Simulation summary

DFT-HSE06 predicts that Sn2La3BiPb2O12 (R3) (remark: doubtful: it includes the strain energy of another functional's geometry) has a mixing energy relative to SnBi₂PbO₆ and SnLa₂PbO₆ in the R3 structure of 11.84 meV/atom. DFT-HSE06 gives SnLaBiPbO₆ (No. 146) (remark: doubtful: it includes the strain energy of another functional's geometry) a mixing energy relative to SnBi₂PbO₆ and SnLa₂PbO₆ in the R3 structure of 20.82 meV/atom.